DFT results

- trigonal Y2CN2O2 (space group P-3m1), under biaxial strain of +3% in the (0001) plane: DD-RSH-CAM calculated band gap 5.97 eV
- MoRuNi2 (space group I-4m2): BEEF-vdW formation energy -0.03 eV/atom